Calculated properties

tetragonal NiCu₂ [I4/mmm] by r2SCAN -> mean Fermi velocity 5.048 10⁵ m/s
hexagonal HfN [P6₃/mmc] by r2SCAN (remark: doubtful) -> mean Fermi velocity 5.357 10⁵ m/s
Heusler FeCo₂In by r2SCAN -> mean Fermi velocity 4.366 10⁵ m/s, largest spin moment on one atom 3.001 μB
FePdNi2 [P4/mmm] by LDA (VWN) (remark: doubtful) -> mean Fermi velocity 2.717 10⁵ m/s